cubic Lu2Sn2O7(110) on top of cubic InP(110) was studied in r2SCAN+rVV10 with HSE06 band edges, where its valence offset (film less substrate) equals -2.37 eV and its conduction offset (film less substrate) equals 0.696 eV.
Pa-3 SrN2O6(110) on Pm-3m CsBr(110) was studied in r2SCAN+rVV10 with HSE06 band edges, where its valence offset (film less substrate) equals -2.24 eV and its conduction offset (film less substrate) equals -2.02 eV.
orthorhombic Ag2SO4(111) on top of tetragonal MgF2(100) was studied in r2SCAN+rVV10 with HSE06 band edges, where its valence offset (film less substrate) equals 4.40 eV and its conduction offset (film less substrate) equals -2.07 eV.
Within r2SCAN+rVV10 with HSE06 band edges, cubic Mg2Sn(110) on top of orthorhombic Si2CN4(100), coincidence cell 2 is found to have a valence offset (film less substrate) of 2.99 eV and a conduction offset (film less substrate) of -2.73 eV.